Calculated properties

film of Pm-3n Nb₃Pt (100) on Ia-3d Y₃Al₅O₁₂ (100) by r²SCAN+rVV10 (remark: this method failed a lab check: work of separation) => separation work 2.31 J/m²